Calculated properties

Compound, System, Functional, Remark, "Segregation energy at the most stable site, relative to an interstitial site in bulk W (negative = favorable segregation) [eV]"
B segregated at the Σ9 (221)[1-10] symmetric tilt grain boundary in bcc W, one solute atom per 0.90 nm², r2SCAN, this method missed its lab check, -3.47